First-principles data

Formula  Symmetry  System  Theory  Remark  Enthalpy relative to the P4mm structure [meV/atom]
ScCoO3  P63/mmc, hexagonal  at 3 GPa  PET-OMat-S (machine-learned potential)  -  -241.7
NaBiTi2O6  R3, rhombohedral  at 4 GPa  PBE  doubtful: it includes the strain energy of another functional's geometry  -16.62